Computed values

When hafnium zirconium nitride (Hf₅ZrN₆) in P6̄m2, #187 (at 16 gigapascals) is calculated with r2SCAN, the ΔV/V_0 is -4.985 %.

When copper oxide (CuO) in P4₂/mmc, #131 (at 8 gigapascals) is calculated with PBE, the ΔV/V_0 is -5.115 %.

When indium barium niobium oxide (InBa₂NbO₆) in P4/mmm, #123 (at 4.5 gigapascals) is calculated with r2SCAN, the ΔV/V_0 is -2.791 %.

We ran rev-vdW-DF2 on AlB₃N₄ in P6̄m2, #187 (at 2 gigapascals) and found that its ΔV/V_0 is -8.045 %.

When SiC in P3m1, #156 (at 3 gigapascals) is calculated with PBE, the ΔV/V_0 is -1.358 %.

We ran PBEsol on the Hf-Ag compound Hf₂Ag in I4/mmm, #139 (at 3 gigapascals) and found that its ΔV/V_0 is -2.250 %.

We ran rev-vdW-DF2 on indium lead telluride (InPbTe) in R3̄m, #166 (at 4.5 gigapascals) and found that its ΔV/V_0 is -12.49 %.

When lanthanum bismuth titanium oxide (LaBiTi₂O₆) in P4/mmm, #123 (at 4 gigapascals) is calculated with PBEsol, the ΔV/V_0 is -2.010 %.

When GeSi3O8 in P3 (at 1.5 GPa) is calculated with r2SCAN, the ΔV/V_0 is -3.780 %.

When nickel gold silicide (NiAuSi₄) in P4/mmm, #123 (at 1.5 gigapascals) is calculated with PBE, the ΔV/V_0 is -1.244 %.

We ran PBEsol on GeSi₃ in R3m, #160 (at 3 gigapascals) and found that its ΔV/V_0 is -3.132 %.

We ran PBEsol on zirconium tin sulfide (ZrSnS₄) in P4̄m2, #115 (at 4 gigapascals) and found that its ΔV/V_0 is -4.536 %.

When rhenium niobium telluride (ReNbTe₄) in P3m1, #156 (at 1.5 gigapascals) is calculated with rev-vdW-DF2, the ΔV/V_0 is -3.807 %.

When KGeAsCl₂ in P6̄m2, #187 (at 1.5 gigapascals) is calculated with PBE, the ΔV/V_0 is -5.352 %.

When Ca4BiAs in I4mm (at 1 GPa) is calculated with PBEsol, the ΔV/V_0 is -2.554 %.

We ran PBE on Sr2ZrNbO6 in P4/mmm (at 6 GPa) and found that its ΔV/V_0 is -3.392 %.

When tantalum rhenium selenide (TaReSe₄) in P6̄m2, #187 (at 1 gigapascals) is calculated with PBE+D3(BJ), the ΔV/V_0 is -2.062 %.

We ran PBEsol on the Co-Pd compound CoPd in R3̄m, #166 (at 3 gigapascals) and found that its ΔV/V_0 is -1.347 %.

When NaBrF in I4/mmm, #139 (at 3 gigapascals) is calculated with LDA, the ΔV/V_0 is -6.665 %.

When potassium lithium tantalum oxide (KLiTa₂O₆) in R32, #155 (at 1.5 gigapascals) is calculated with PBEsol, the ΔV/V_0 is -1.104 %.

We ran r2SCAN+D3(BJ) on Sn₂SSe₃ in P3̄m1, #164 (at 1 gigapascals) and found that its ΔV/V_0 is -3.260 %.

When strontium tin titanium oxide (SrSnTi₂O₆) in P4/mmm, #123 (at 4 gigapascals) is calculated with PBEsol, the ΔV/V_0 is -1.998 %.

We ran PBEsol on TlAsGe₂N₄ in I4̄, #82 (at 4 gigapascals) and found that its ΔV/V_0 is -3.865 %.

We ran PBEsol on TaSbO₅ in I4mm, #107 (at 12 gigapascals) and found that its ΔV/V_0 is -9.076 %.

When hafnium aluminum carbide (Hf₃Al₃C₅) in P6₃/mmc, #194 (at 6 gigapascals) is calculated with PBE, the ΔV/V_0 is -2.764 %.

We ran PBE on ZnSiPBi in R3m, #160 (at 1.5 gigapascals) and found that its ΔV/V_0 is -2.937 %.

When hafnium tin oxide (HfSn₃O₈) in I4̄2m, #121 (at 10 gigapascals) is calculated with r2SCAN, the ΔV/V_0 is -4.844 %.

We ran PBE on the La-Cu compound LaCu₂ in P6/mmm, #191 (at 3 gigapascals) and found that its ΔV/V_0 is -4.186 %.

We ran PBEsol on the Ni-In-Bi compound Ni₂InBi in P4mm, #99 (at 16 gigapascals) and found that its ΔV/V_0 is -10.91 %.

We ran PBEsol on GaVCGe in P3m1, #156 (at 1.5 gigapascals) and found that its ΔV/V_0 is -1.677 %.

We ran PBEsol on yttrium scandium indium nitride (Y₂ScInN₄) in R3m, #160 (at 8 gigapascals) and found that its ΔV/V_0 is -3.968 %.

When Al2SeS in P-6m2 (at 1 GPa) is calculated with PBE+D3(BJ), the ΔV/V_0 is -3.009 %.